Computed values

compound & space group & system & functional & binding energy of one added S atom [eV] & volume that one added S atom takes up [Å³] & change of the cell's net moment with one S atom added [μB] \\
\hline
Y4C7 & P21/c & interstitial S & DFT-r2SCAN & -0.88 & 21.3 & 0.00 \\
gadolinium titanium oxide Gd₂TiO₅ & Pnma & Sᵢ & DFT-r2SCAN & -2.04 & 5.2 & 0.00 \\
monoclinic Ga₂S₃ & Cc & Sᵢ & DFT-r2SCAN & -1.46 & 28.5 & 0.00 \\
α-Zr₅Si₄ & - & Sᵢ & DFT-r2SCAN & 0.11 & 17.5 & 0.00 \\
Sr-Sn compound Sr₃Sn₅ & Cmcm & Sᵢ & DFT-r2SCAN & 0.98 & 33.6 & 0.00 \\
barium magnesium germanide BaMg₆Ge₂ & P4/mmm & Sᵢ & DFT-r2SCAN & 1.80 & 23.5 & 0.00 \\
hafnium nitride Hf₃N & R-3c & Sᵢ & DFT-r2SCAN & 1.71 & 13.1 & 0.00 \\
barium copper phosphide BaCu₈P₄ & I4/m & Sᵢ & DFT-r2SCAN & -1.10 & 24.9 & 0.00 \\